DD-PBE0 on HSE06 geometries run on beta-Si3N4 in P63/m, carbon atom occupying a silicon lattice site next to a nitrogen monovacancy, charge -2, spin 1/2, on the N site with 3 Si at a mean 1.74 Å, about C1 symmetry, nucleus: N with 2 Si at 1.62 Å, 2.71 Å from the atom with the most spin finished: isotropic ¹⁴N hyperfine coupling a = 8.68 MHz, axial ¹⁴N hyperfine coupling b (A∥ = a + 2b) = 0.96 MHz, quadrupole coupling eQVzz/h of ¹⁴N = 0.96 MHz, net spin on the atom (in its Voronoi cell) = 0.023 electrons
PBEsol on HSE06 geometries run on hexagonal GaN, interstitial nickel, charge +2, spin 1, about C3v symmetry, nucleus: N with 4 Ga at 2.01 to 2.06 Å and 1 Ni at 2.08 Å, 2.08 Å from the atom with the most spin, mean of 3 alike finished: isotropic ¹⁴N hyperfine coupling a = 9.10 MHz, axial ¹⁴N hyperfine coupling b (A∥ = a + 2b) = 2.40 MHz, quadrupole coupling eQVzz/h of ¹⁴N = 1.07 MHz, net spin on the atom (in its Voronoi cell) = 0.085 electrons